First-principles data

reaction RuO(PhEt)* → RuO* + PhEt* on Ru(10-15), PhEt: ethylbenzene
functional: r2SCAN+rVV10//rev-vdW-DF2
remark: the same calculation in rev-vdW-DF2 missed its lab check; the barrier may be too low, as DFT didn't follow the whole path
activation barrier from the adsorbed reactant: 0.28 eV

the reaction NO* → N* + O* on Cu(111)
functional: optB88-vdW//rev-vdW-DF2
remark: the same calculation in rev-vdW-DF2 missed its lab check
activation barrier from the adsorbed reactant: 1.51 eV

the reaction N2H4* → NH2NH* + H* on Mo(111)
functional: r2SCAN+rVV10//rev-vdW-DF2
remark: the same calculation in rev-vdW-DF2 missed its lab check
activation barrier from the adsorbed reactant: 0.47 eV
energy of the transition state relative to the gas-phase reactant: -1.14 eV

elementary step SiHCl* + * → SiH* + Cl* on Rh(111)
functional: optB88-vdW//rev-vdW-DF2
remark: the same calculation in rev-vdW-DF2 missed its lab check
activation barrier from the adsorbed reactant: 0.10 eV

SiHCl* → SiCl* + H* on the Si-terminated CoSi₂(111) surface
functional: r2SCAN+rVV10//rev-vdW-DF2
remark: the same calculation in rev-vdW-DF2 missed its lab check
activation barrier from the adsorbed reactant: 0.92 eV

HCl* dissociation into Cl* and H* on CO-covered Ir(111) (CO coverage 5.8 nm⁻²), surface cell area 1.03 nm²
functional: rev-vdW-DF2
remark: this method missed its lab check on clean surfaces' barriers
activation barrier from the adsorbed reactant: 0.05 eV
reverse activation barrier from the separately adsorbed products: 0.98 eV

reaction EtCpH* → (EtCp)* + H* on Ni/Si-terminated NiSi(111), EtCpH: 1-ethylcyclopentadiene
functional: r2SCAN+rVV10//rev-vdW-DF2
remark: the same calculation in rev-vdW-DF2 missed its lab check
activation barrier from the adsorbed reactant: 0.68 eV
energy of the transition state relative to the gas-phase reactant: -1.67 eV

reaction Pt(CH3)3(Cp)* → Pt(CH2)(CH3)2(Cp)* + H* on Si-terminated PtSi(011) (axes b < a < c)
functional: RPBE//rev-vdW-DF2
remark: the reactant is unbound in this method, so this means little
activation barrier from the adsorbed reactant: 1.34 eV